* La2AuZnSi2 [P-6m2], neutral Au vacancy, 24-atom cell: TM density of states N(E) averaged over approximately E$_{F}$ ± 0.4 eV 0.669 states/eV per atom
* ordered Rb$_{0.5}$Na$_{0.5}$HgBr$_{3}$ [R-3]: PBEsol bulk elastic modulus 11 GPa
* Al8C3N4 [R-3m], Li substituting for Al (next to 1 C and 3 N), 1 in 24: HSE06 density of states N(E) averaged over approximately E$_{F}$ ± 0.4 eV 0.102 states/eV per atom
* Ni$_{2}$MgSb(1 1 0) slab [Fm-3m], 6.5 Å thick: r²SCAN density of states N(E) averaged over approximately E$_{F}$ ± 0.2 eV 0.712 states/eV per atom